We ran PBEsol on triclinic LiCuHPS<sub>4</sub> (P1) (remark: doubtful: the cell and its end members may not have kept one structure) and found that its mixing enthalpy with respect to P1 Cu<sub>2</sub>HPS<sub>4</sub> and P1 Li<sub>2</sub>HPS<sub>4</sub> is 0.091 meV per atom.